DFT results

Within GGA-PBE, the (110) surface of C [Fd-3m] (6.3 Å film, hydrogen-capped) is found to have an electron affinity of 1.04 eV.
Within r²SCAN, monoclinic Al5As3GaNP2 [No. 8] is found to have an electron effective mass of 0.16 electron masses.
Within PBE+D3(BJ), a neutral O vacancy (next to 3 Mg and 3 Zn) in monoclinic Mg2O3Zn [No. 11] (24-atom supercell, referenced to the pure elements) (remark: doubtful: it includes the strain energy of another functional's geometry) is found to have a formation energy of 5.08 eV.
The (100) surface of Cs2S3 [Cmc21] (11.4 Å film) was studied in r²SCAN, where its ionization energy equals 4.29 eV.
Measurements on CaF2 (Fm-3m) find an ionisation energy of 11.96 eV (printed as work function, Fermi energy plus half the gap). The (010) surface of CaF2 [Pnma] (7.1 Å film) was studied in GGA-PBE, where its ionization energy equals 7.86 eV.
Within GGA-PBEsol, a Zn atom occupying an Al lattice site in D019 yttrium trialuminide (site fraction 1/18) is found to have a density of states within about 0.4 eV of the Fermi level of 0.366 states/eV per atom.
Within SevenNet-l3i5 (machine-learned potential), Mg2Bi3SbO12 [Cmm2] is found to have a formation energy of -1.37 eV per atom.
An ultrathin sheet of trigonal In2SSe [No. 156] (3 monolayers) was studied in PBEsol+D3(BJ) (remark: doubtful), where its electron affinity equals 5.12 eV.
A N atom occupying an O lattice site in cubic rhenium trioxide (site fraction 1/24) was studied in GGA-PBEsol, where its lattice constant a equals 3.769 Å, its mean distance from the doped site to its 2 nearest neighbours equals 1.844 Å and its change in volume per atom equals 0.131 %.
Within LDA, monoclinic C2Ge5Si3 [No. 8] (remark: doubtful) is found to have a density of states within about 0.2 eV of the Fermi level of 0.065 states/eV per atom.
Within GGA-PBEsol, the (11-20) surface of PtSb2 [P-3m1] (9.8 Å film) is found to have a work function of 4.58 eV.
Within GGA-PBEsol, a Pb atom occupying a Ta lattice site in monoclinic C3Ta2V [No. 12] (site fraction 1/10) is found to have a density of states within about 0.4 eV of the Fermi level of 0.381 states/eV per atom.
Within optB86b-vdW, a neutral Te vacancy (site 1 of 7) in trigonal Mo3SeTe7W [No. 156] (36-atom supercell, referenced to the pure elements) (remark: doubtful: it includes the strain energy of another functional's geometry) is found to have a formation energy of 2.31 eV.
Within LDA, Cd4S3O [Pm-3m] is found to have a calculated band gap of 0.00 eV.
Within r2SCAN+SOC, B substituting for C (site 2 of 3) in Mo6C5 [C2/m] (1 in 15) is found to have a density of states within about 0.4 eV of the Fermi level of 0.551 states/eV per atom.
Within GGA-PBEsol, monoclinic Al5As2InP4 [No. 8] is found to have a mean distance from In to its 4 nearest neighbours of 2.525 Å and a mean distance from Al to its 4 nearest neighbours of 2.411 Å.
Experimentally, InN (P63mc) has an electron affinity of 5.8 eV. Within GGA-PBEsol, the (110) surface of InN [F-43m] (10.6 Å film) is found to have an electron affinity of 4.86 eV.
Within GGA-PBEsol, the (110) surface of beta-lutetium pyrosilicate (slab thickness = 5.3 Å) is found to have an ionization energy of 6.43 eV.
Within LAK, Ge4STe3 [Cm] (remark: doubtful: it includes the strain energy of another functional's geometry) is found to have a formation energy of 0.02 eV per atom.
Within HSE06@PBE, an ultrathin sheet of monoclinic SSe3W2 [No. 10] (2 monolayers) is found to have an electron affinity of 3.61 eV.
The (001) surface of GeSi2 [C2/c] (16.2 Å film, hydrogen-capped) was studied in GGA-PBE, where its ionization energy equals 4.42 eV.
The (110) surface of tungsten (slab thickness = 6.8 Å) was studied in GGA-PBE, where its mean distance to the nearest neighbour equals 2.703 Å, its distance between the film's outermost nuclei equals 4.368 Å and its shortest distance between two atoms equals 2.703 Å.
Within MS2, Mn4CoNiCu2Sb4 [I-42m] is found to have a magnetic moment of 1.42 μB per atom.
monoclinic O8SbTaY2 [No. 3] was studied in GGA-PBE (remark: doubtful), where its hole mass (harmonic mean over directions) equals 3.641 m_e.
A neutral Te vacancy (next to 4 Mg) in trigonal CdMg2Te4Zn [No. 156] (32 atoms/cell) was studied in GGA-PBEsol, where its calculated widest gap near the Fermi level equals 1.036 eV and its calculated gap between filled and empty levels equals 1.036 eV.
A sheet of Hg2PBr [R3m] (2 layers) was studied in PBE+D3(BJ), where its cleavage energy equals 0.33 J/m².
The (10-10) surface of MgZn2-type Au2K (slab thickness = 15.0 Å) was studied in GGA-PBE, where its mean distance to the nearest neighbour equals 3.039 Å, its distance between the film's outermost nuclei equals 14.20 Å and its shortest distance between two atoms equals 2.802 Å.
Within r2SCAN0, monoclinic Lu2NbO8Ta [No. 3] is found to have a calculated widest gap near the Fermi level of 6.284 eV and a calculated gap between filled and empty levels of 6.284 eV.
A N atom occupying a C lattice site (site 6 of 6) in trigonal C6Si5Sn [No. 156] (site fraction 1/24) was studied in r²SCAN (remark: doubtful), where its net spin moment of the cell equals 0.125 μB and its largest spin moment on one atom equals 0.007 μB.
Within GGA-PBEsol, monoclinic Ge5S2Te3 [No. 8] is found to have an electron effective mass of 0.17 electron masses.
rhombohedral SeTeZn2 [No. 160] was studied in GGA-PBEsol, where its lattice constant a equals 4.142 Å, its lattice constant c equals 20.28 Å, its density equals 5.578 g/cm³, its mean distance to the nearest neighbour equals 2.487 Å and its shortest distance between two atoms equals 2.433 Å.
NbMoS4 [Cm] was studied in PBE+D3(BJ), where its lattice constant a equals 11.84 Å, its lattice constant b equals 3.234 Å, its lattice constant c equals 5.611 Å, its density equals 4.966 g/cm³, its mean distance to the nearest neighbour equals 2.417 Å and its β of the conventional cell equals 99.17 °.